Calculated properties

r2SCAN gives Y2RhIrAl (Imm2, No. 44) a C44 of 17.2 GPa, a C55 of 56.6 GPa and a C66 of 33.3 GPa.